Simulation summary

Formula	Space group	System	Theory	Remark	Result	observed
Ge10SiCP12	-	freestanding sheet	HSE03	-	ionization potential 6.04 eV	-
orthorhombic NiGe (010) surface	Pnma	film 7.0 angstroms in thickness	AM05	-	average DOS within approximately ±0.4 eV of the Fermi level 0.555 states/eV per atom	-
Ti	Fm-3m	(001) surface, 12.2 Å film	DFT (PBE)	-	work function 4.07 eV	Ti (P63/mmc): work function = 4.1 eV (approximate value, photoelectric threshold)
Zn3SO2	Cmc21	-	PW91	-	theoretical band gap Eg 1.23 eV	-
Al5GaSe6	-	freestanding sheet	r2SCAN meta-GGA	doubtful	ionization potential 5.91 eV	-
zinc-blende GaAs	F-43m	Hg(Ga), 1 out of 16	PET-OMat-S (machine-learned potential)	-	substitutional energy 1.28 eV	-
MgHg2Te3 (100) surface	I-4m2	film 4.6 angstroms in thickness	DFT (PBEsol)	-	ionization potential 5.28 eV	-
FeBiSbTe4	R3m	-	optB88-vdW	-	net magnetic moment μ 0.56 μB/atom	-
SnGeSi3	R3m	P(Si) (site 2 of 6), 1 out of 18	r2SCAN meta-GGA	-	substitutional energy 0.54 eV	-
Nb3S4	P63/m	Se(S) (6-fold site), 1 out of 16	DFT (PBEsol)	doubtful	average DOS within approximately ±0.4 eV of the Fermi level 0.385 states/eV per atom	-
In3Ga4AlP8	Pm	neutral Ga(In) (site 2 of 3), supercell of 32 atoms	HSE03	-	theoretical maximum gap around the Fermi energy 1.693 eV; theoretical highest occupied to lowest unoccupied eigenvalue gap 1.693 eV	-
Nb8C3N3	C222	-	PET-OMAD-S (machine-learned potential)	-	atomic volume 12.0 A^3/atom	-
FeB (001) surface	Pnma	film 4.0 angstroms in thickness	MS2	-	average DOS within approximately ±0.2 eV of the Fermi level 0.246 states/eV per atom; spin polarisation in the vicinity of the Fermi level -28.90 %; maximum site-projected spin moment 2.370 Bohr magnetons	-
W2Mo2SSe7	Cm	substitutional vanadium on the molybdenum site (site 2 of 2), 25% V doping	PBE+D3(BJ)	-	unit cell dimension a 25.78 Å; unit-cell parameter b 3.266 Å; c-axis lattice parameter 5.654 Å; mean distance between the dopant and its 6 nearest neighbours 2.474 Å; lattice volume change on a per-atom basis -0.694 %	-
In3GaAs2Sb2 (010) surface	Cm	film 11.0 angstroms in thickness	HSE06 hybrid DFT	-	theoretical band gap Eg 1.09 eV	-
BaSi2	P6/mmm	(11-20) surface, 4.1 Å film	DFT (PBE)	-	work function 3.30 eV	-
Sn2CGe (11-20) surface	R3m	film 5.9 angstroms in thickness	PET-OMat-S (machine-learned potential)	-	surface energy per unit area 0.30 J m-2	-
A-type Lu2O3 (0001) surface	P-3m1	film 17.2 angstroms in thickness	PBE+D3(BJ)	-	ionization potential 6.50 eV	-
MnP-type PdSi	Pnma	(010) surface, 5.2 Å film	r2SCAN meta-GGA	doubtful: it includes the strain energy of another functional's geometry	surface energy per unit area 1.43 J m-2	-
MoAs	I41md	with +0.5% equibiaxial strain applied parallel to (001)	r2SCAN meta-GGA	-	average DOS within approximately ±0.4 eV of the Fermi level 0.621 states/eV per atom	-
In2Hf2O7 (010) surface	C2/m	film 13.5 angstroms in thickness	DFT (PBEsol)	-	electron affinity (EA) 4.41 eV	-
beta-Sn3N4 (0001) surface	P63/m	film 5.2 angstroms in thickness	PBEsol+D3	doubtful: it includes the strain energy of another functional's geometry	surface energy per unit area 1.73 J m-2	-
Hf4CN3	Pm-3m	neutral N-on-C antisite, 32-atom cell	r2SCAN meta-GGA	-	mean outward displacement of first-shell atoms from the defect site 0.028 Å; largest atomic shift in the host crystal 0.028 Å	-
W4Ge3Si5	Cm	-	optB88-vdW	-	average DOS within approximately ±0.4 eV of the Fermi level 0.182 states/eV per atom	-
Sn2SSe3	Pc	-	r2SCAN+D3(BJ)	-	theoretical lowest direct band-gap energy E_dir 1.173 eV	-
In2Ga6Se5S3	P3m1	neutral In-on-S antisite (site 2 of 3), 48-atom cell, from the pure elements	PBE+D3(BJ)	-	formation energy 3.14 eV	-
MgCdTe2	P3m1	neutral Mg vacancy, 36-atom cell, from the pure elements	BLYP	doubtful: it includes the strain energy of another functional's geometry	formation energy 3.01 eV	-
WGeSi (100) surface	Cmmm	film 9.3 angstroms in thickness	DFT (PBEsol)	-	average DOS within approximately ±0.2 eV of the Fermi level 0.555 states/eV per atom	-
InSb	Cmc21	Ti substituting for In, under +3.6% of biaxial strain in the (11-20) plane, 6.25% Ti	HSE06 hybrid DFT	-	total magnetization of the cell 1 Bohr magnetons; maximum site-projected spin moment 0.535 Bohr magnetons	-
ZnPbNP (11-20) surface	P3m1	film 5.7 angstroms in thickness	DFT (PBEsol)	-	surface energy per unit area 0.70 J m-2	-
La2MnFeSn2	P-4m2	-	DFT (PBE)	-	atomic volume 25.6 A^3/atom	-
2H-WTe2	-	freestanding sheet, 4L	rVV10	-	energy of cleavage 0.47 J m-2	-